Simulation summary

At the r²SCAN+D3(BJ) level, P<sub>4</sub>S<sub>5</sub> (P2<sub>1</sub>/m) (external pressure of 3 GPa) shows a largest P–ligand distance in the first coordination shell of 2.272 angstrom and a relative volume change of -12.21 %.

At the PBE+D3(BJ) level, GaB<sub>5</sub>N<sub>4</sub>P<sub>2</sub> (Amm2) shows a largest P–ligand distance in the first coordination shell of 1.796 angstrom.

At the DFT-PBEsol level, LiFePO4 (Pnma) (+0.5% uniaxial strain along [100]) (remark: not the ground state) shows a largest P–ligand distance in the first coordination shell of 1.569 angstrom and a mean transverse strain ε<sub>trans</sub> of -0.116 %.

According to PBE+D3(BJ), B<sub>2</sub>NP (Cmm2) (external pressure of 6 GPa) has a largest P–ligand distance in the first coordination shell of 1.839 angstrom and a relative volume change of -13.27 %.

At the DFT-r2SCAN level, ZrRuP (Pnma) (ε_[001] = +1%, uniaxial) shows a largest P–ligand distance in the first coordination shell of 2.766 angstrom and a mean transverse strain ε<sub>trans</sub> of -0.291 %.

At the DFT-PBEsol level, In<sub>4</sub>AlP<sub>5</sub> (Cm) (ε_[010] = -0.75%, uniaxial) shows a largest P–ligand distance in the first coordination shell of 2.554 angstrom and a mean transverse strain ε<sub>trans</sub> of 0.210 %.

According to DFT-PBE, ZnAl<sub>2</sub>P<sub>2</sub>I<sub>2</sub> (C2) (biaxial ε<sub>∥</sub> = -1%, (001) plane) has a largest P–ligand distance in the first coordination shell of 2.308 angstrom and a lattice strain perpendicular to the (001) planes of 0.802 %.

At the DFT (LDA) level, In<sub>5</sub>GaP<sub>6</sub> (Pm) (ε_[010] = -1.5%, uniaxial) shows a largest P–ligand distance in the first coordination shell of 2.559 angstrom and a mean transverse strain ε<sub>trans</sub> of 0.409 %.